rev-vdW-DF2 predicts that the reaction (Cp)* → CHCHCHCHCH* on Si-terminated Mo5Si3(110) (remark: not checked against measurements) has a ΔrE for separately adsorbed species of -0.35 eV.
LAK with a full core hole on r2SCAN geometries gives an O atom (neighbours Ga at 1.81 Å (which has 4 O), Zn at 1.92 Å (4 O), Ga at 1.95 Å (5 O)) in amorphous Ga-Zn-O with Ga:Zn = 1:1 (quenched, defect-free, sample ID 4, 1 eV broadening applied, energy calibrant: measured ZnO peak) (remark: such values missed their lab check; a learned potential made the glass) a position of the 5th of 5 absorption peaks at the O K edge of 546.8 eV.
HSE06 on r2SCAN geometries gives an In atom (bonded to 4 O at 2.02 to 2.10 Å) in amorphous In-Ga-O with In:Ga = 1:2 (quenched structure 7, no defects) (remark: such values missed their lab check, which had only other elements; a learned potential made the glass) a C_Q(¹¹⁵In) of -305 MHz.
ωB97M-V/C-PCM//B3LYP-D4 gives water attack on cluster-modeled InSb (InCl2(H2O)-SbH2) with In-Sb bond rupture in aqueous solution (neat H₂O, hydrolytic route, 3 added explicit H₂O) (remark: this method missed its lab check; includes the metal's uptake of water; the metal may hold too few waters) a G(product complex) − G(separated reactants) at 25 °C of 52.2 kJ/mol.
PBEsol ΔSCF on r2SCAN+rVV10 geometries predicts that an F atom (in F3S; bonded to S; F-S 1.56 Å; one of 2 alike) of reacted SF4 (split into F3S (on O) and F (on Al)) on Al2O3(0001) (α phase, clean surface) (adsorbed at a surface density of 0.73 × 10¹⁴ per cm²) (remark: its lab check passed, but had no case like this; other products may be lower; less sure, as electrons probably drifted into a level that the hole pulls down) has a F 1s BE (vs. E_vac of the adsorbate-free surface, one-point calibration to experiment) of 692.89 eV.
DD-r2SCAN predicts that Bi_Si in sinoite (Si2N2O) (total magnetic moment 1 μB for q = 0 and 0 μB for q = -1) (remark: such barriers missed their lab check, and real ones can be far lower) has a non-radiative hole-capture barrier by Marcus theory, starting from charge state -1 of 0.99 eV.
r2SCAN+rVV10 gives a 5-layer stack of InSe in AbbA BccB CaaC BccB CaaC stacking (site order: bottom to top, uppercase = anion) a vdW gap d_vdW between layers 1 and 2 from the bottom (atomic plane to atomic plane) of 3.122 angstrom, a vdW gap d_vdW between layers 2 and 3 from the bottom (atomic plane to atomic plane) of 3.117 angstrom, a vdW gap d_vdW between layers 3 and 4 from the bottom (atomic plane to atomic plane) of 3.116 angstrom and a vdW gap d_vdW between layers 4 and 5 from the bottom (atomic plane to atomic plane) of 3.122 angstrom.
DFT (PBEsol) gives wurtzite-structure Zn0.67Mg0.33O with 4.17% cation-site occupancy by gallium and 2.08% charge-compensating metal-site vacancies (zero external stress, single Zn29Mg16Ga2O48 SQS cell, concerted ferroelectric switching via layered hexagonal geometry) (remark: the same calculation in r2SCAN+rVV10 missed its lab check; real films switch at far lower fields) an intrinsic coercive field from the maximum slope of the switching path, forward of 10.8 MV/cm and a backward-switching intrinsic Ec, from the steepest gradient of the energy–polarization path of 9.8 MV/cm.
BEEF-vdW on rev-vdW-DF2 geometries gives an ordered monolayer of the phosphonic acid C2H7O3P (R-PO(OH)2 → RPO3H* + H*, R = ethyl, H* on a surface anion) on adsorbate-free rutile-type SnO2(110) (remark: this kind of calculation missed its lab check; sensitive to the slab's thickness; at one density or more, not every molecule is bonded to the surface; at one density or more, a proton has passed between the heads, so the equation gives their average form; at one density or more, protons moved, so the layer isn't quite the equation's product) a grafting density giving the lowest per-molecule energy (of 2.33, 3.11 and 4.66) of 2.33 molecules/nm².
r2SCAN+rVV10 gives tetragonal P42/nmc ZrO2 with Sc substituting 12.5% of the cation sites and charge-compensating vacancies on 3.12% of the O sites (in-plane lattice fixed to the polar phase's (001) plane at 0% biaxial strain, most stable orientation of this phase, one Zr28Sc4O62 special quasirandom structure) a mean Born effective charge on Sc atoms of 3.95 e, a mean Born effective charge on Zr atoms of 5.36 e and a mean Born effective charge on O atoms of -2.68 e.
r2SCAN+rVV10//rev-vdW-DF2 gives the reaction Co(CO)(NO)* → Co(NO)* + CO* on the Al/Co termination of CoAl(110) precovered by O at 11.0 per nm² (A = 0.91 nm²) (remark: this method puts whole depositions too far uphill; the surface itself rearranges; the energy of spin polarization is rev-vdW-DF2's; the layer rearranges into a higher form than its reference, and a lower one may exist; the slab's lower magnetic state isn't used) a ΔrE for separately adsorbed species of -0.37 eV.
binary-encounter-Bethe (BEB) theory on G0W0 levels//ωB97X-D3(BJ) predicts that gaseous TeOF4 (name: tetrafluorooxotellurium) (remark: not checked against measurements) has an electron energy E_max at peak ionization cross section of 110 eV.